Calculations on Ba6SiGeO10 (I-42m) (-1% (110) biaxial strain) with DFT-PBEsol yield a volume of 17 Å³ per atom.
With GFN1-xTB (tight binding), we obtain for InGaN2 (P3m1) (P3m1-ordered, unlike-pair fraction 50%) a volume of 15 Å³ per atom.